Computed values

Task: estimate the HSE06 hybrid DFT result for InGaAl4N2P4 (#8).
Answer: bulk modulus 108 GPa

Q: What does r²SCAN+rVV10 give for the Cu_Mo defect in La2MoO6 (#142) (site fraction 1/4)?
A: The net spin moment of the cell is 5 μB and the largest spin moment on one atom is 1.051 μB.

Task: estimate the HSEsol+SOC result for the (11-20) face of MgScAu2Si2 (#187) (4.2 Å slab).
Answer: work function 4.39 eV

Q: What does r²SCAN+SOC give for the V_C^{0} defect (site 4 of 4) in Ta5Nb3C8 (#123) (32-atom supercell)?
A: The density of states within about 0.4 eV of the Fermi level is 0.349 states/eV per atom.

Task: estimate the HSE06 hybrid DFT result for the (001) face of Co8Ga (#139) (7.0 Å slab) (remark: doubtful: the cells may be in different spin or electronic states, so their differences needn't come from the stated change).
Answer: work function 4.14 eV

Task: estimate the DFT (PBEsol) result for the Ge_Si defect (site 1 of 2) in Hf2NiSi3 (#69) (site fraction 1/18).
Answer: density of states within about 0.4 eV of the Fermi level 0.266 states/eV per atom

Task: estimate the PBEsol+D3 result for the (010) face of SrAu2SnS4 (#23) (19.0 Å slab).
Answer: computed band gap 1.25 eV

Task: estimate the DFT (PBEsol) result for the Mn_Ni defect in ZrNiCuZn (#216) (site fraction 1/8).
Answer: substitution energy 1.45 eV

Q: What does r2SCAN meta-GGA give for the V_S^{0} defect (site 3 of 3) in Zn2SSe (#1) (36-atom supercell)?
A: The mean outward shift of the defect site's first shell of neighbours is -0.225 Å and the largest shift of a host atom is 0.642 Å.

Q: What does r2SCAN meta-GGA give for Zr4Sn4Fe2CoNi (#75) (remark: doubtful: it includes the strain energy of another functional's geometry)?
A: The formation energy is -0.32 eV per atom.

Task: estimate the DFT (PBEsol) result for the (0001) surface of Ti6Al2O (P-3m1) (18.5 Å film).
Answer: surface energy 2.39 J/m²

Task: estimate the HSE06 hybrid DFT result for a neutral Ti vacancy in Ti2N (P-3m1) (27-atom cell, N-rich) (remark: doubtful: it includes the strain energy of another functional's geometry).
Answer: formation energy 1.88 eV

Q: What does HSE06 hybrid DFT give for VRhSb (F-43m) (remark: doubtful: it includes the strain energy of another functional's geometry)?
A: The formation energy is -0.57 eV per atom.

Task: estimate the r²SCAN+D3(BJ)-ATM result for the (001) face of YCu4 (#139) (8.9 Å slab).
Answer: surface energy 1.47 J/m²

Q: What does r2SCAN meta-GGA give for the Hg_Ga defect in LaRh3Ga2 (#191) (8.33% Hg substitution)?
A: The lattice constant a is 5.645 Å, the lattice constant c is 3.849 Å, the mean distance from the doped site to its 6 nearest neighbours is 2.650 Å and the change in volume per atom is 1.283 %.

Task: estimate the DFT-LDA result for MgHg2STe2 (Cm).
Answer: computed band gap 0.00 eV

Task: estimate the r2SCAN meta-GGA result for TiTa2 (#139).
Answer: density of states within about 0.2 eV of the Fermi level 1.780 states/eV per atom and mean Fermi velocity 3.369 10⁵ m/s

Q: What does HSE03 give for the (100) face of FeIr2Rh (#139) (7.6 Å slab)?
A: The magnetic moment is 1.18 μB per atom.

Q: What does HISS+SOC give for RbLi2Br3 (Immm)?
A: The computed band gap is 5.80 eV.

Q: What does B3LYP give for the Pb_Sn defect in Cd2SnSiAs4 (#82) (site fraction 1/4)?
A: The computed widest gap near the Fermi level is 0.849 eV and the computed gap between filled and empty levels is 0.849 eV.

Task: estimate the DFT-LDA result for the V_Ga^{0} defect (site 3 of 6) in Ga6N5Sb (#6) (24-site supercell, all Δμ = 0 relative to the elemental phases) (remark: doubtful: it includes the strain energy of another functional's geometry).
Answer: formation energy 0.05 eV

Q: What does rev-vdW-DF2 give for the Pb_Al defect (next to 8 Al and 6 Mo) in Mo4Al3 (#139) (site fraction 1/15)?
A: The density of states within about 0.4 eV of the Fermi level is 0.531 states/eV per atom.

Q: What does HSE12 give for the (001) face of La2Au4Ag3 (#69) (7.2 Å slab) (remark: doubtful)?
A: The work function is 3.66 eV.

Task: estimate the TASK result for SnSiBi2Te6 (#157) (remark: doubtful).
Answer: electron effective mass 0.26 electron masses